First-principles data

| formula | symmetry | case | theory | remark | result |
|---|---|---|---|---|---|
| Sc2In3Ga3N8 | P3m1, No. 156 | neutral In vacancy (site 1 of 3), supercell size: 48 atoms | r2SCAN meta-GGA | - | net spin moment of the cell 3 μB; largest spin moment on one atom 0.665 μB |
| NiGaSnSiO6 | R3, No. 146 | - | BLYP | doubtful: it includes the strain energy of another functional's geometry | energy of mixing from NiGaSi2O6 and NiGaSn2O6 in the R3 structure 68.02 meV/atom |